## tetragonal VPdAu in No. 107, (110) slab, 3.9 Å thick
DFT (PBEsol) results
computed band gap E$_{g}$: 0.00 eV

## trigonal CsFeGaF$_{6}$ in No. 149, (11$\bar{2}$0) slab, 8.1 Å thick
PBEsol+DMFT results
computed band gap E$_{g}$: 4.39 eV

## trigonal ordered Sn$_{0.25}$Si$_{0.25}$Ge$_{0.5}$ in No. 164
HSE06 hybrid DFT results
computed band gap E$_{g}$: 0.00 eV

## InAlO$_{3}$, (100) slab, ≈10-Å-thick layer with the outermost O substituted by S, indices in the ordered crystal's lattice basis
HISS results
computed band gap E$_{g}$: 3.36 eV

## tetragonal Pt$_{2}$CuAl in No. 139, (100) slab, 4.0 Å thick
HSE06 hybrid DFT results
computed band gap E$_{g}$: 0.00 eV

## rhombohedral Ag$_{4}$Al$_{3}$ in No. 166, (11$\bar{2}$0) slab, 5.8 Å thick
SCAN+rVV10 results
computed band gap E$_{g}$: 0.00 eV

## orthorhombic Ti$_{2}$AgAl$_{3}$ in No. 65, (010) slab, 12.4 Å thick
HSE06 hybrid DFT results
computed band gap E$_{g}$: 0.00 eV

## RbGaP in C2/m
N12-SX results
computed band gap E$_{g}$: 1.07 eV

## HoCu2In in #225
HSE03 results
computed band gap E$_{g}$: 0.00 eV

## MgZrPd2, (110) film, about 9 Å thick, with Sn for the outermost Mg
HSE06 hybrid DFT results
computed band gap E$_{g}$: 0.00 eV

## monoclinic Sr$_{3}$IrC$_{3}$P$_{2}$N in No. 6
HSE06 hybrid DFT results
computed band gap E$_{g}$: 0.55 eV

## trigonal PdAgSn$_{2}$ in No. 164, (11$\bar{2}$0) slab, 10.4 Å thick
HSE06 hybrid DFT results
computed band gap E$_{g}$: 0.00 eV